1. Sr3Al2Si4 (C2/m): r2SCAN meta-GGA Al 3p electron count per atom (filled states) 2.6, mean energy of the filled aluminum 3p states measured from the Fermi level -3.27 eV, Si 3p electron count per atom (filled states) 3.4, mean energy of the filled silicon 3p states measured from the Fermi level -3.36 eV
2. Ba2NiCuSb2 (P-6m2): r2SCAN+rVV10 ε2 at 0.5 eV excluding the intraband (Drude) term 15, ε2 at 0.75 eV excluding the intraband (Drude) term 24, ε2 at 1 eV excluding the intraband (Drude) term 6.1, ε2 at 1.25 eV excluding the intraband (Drude) term 5.9, ε2 at 1.5 eV excluding the intraband (Drude) term 9.1, ε2 at 2 eV excluding the intraband (Drude) term 9.5